Calculated properties

| Formula | Symmetry | System | Functional | Result |
|---|---|---|---|---|
| CeYCu2Si2 | P-3m1 | - | r2SCAN | states at the Fermi level per eV per atom of its element (Ce 5d) 0.68; states at the Fermi level per eV per atom of its element (Ce 4f) 1.13; states at the Fermi level per eV per atom of its element (Y 4d) 0.32; states at the Fermi level per eV per atom of its element (Cu 3d) 0.070; states at the Fermi level per eV per atom of its element (Si 3p) 0.14 |
| La2W2O9 | P-1 | W vacancy, site 2i at 0.22 0.94 0.27, in the growth that favours it most | r²SCAN with HSE06 band edges | formation energy with Fermi level at valence band top (charge +1) 4.35 eV; formation energy with Fermi level at valence band top (charge 0) 6.67 eV; formation energy with Fermi level at valence band top (charge -1) 8.02 eV; formation energy with Fermi level at valence band top (charge -2) 10.26 eV; formation energy with Fermi level at valence band top (charge -3) 12.97 eV; formation energy with Fermi level at valence band top (charge -5) 18.91 eV |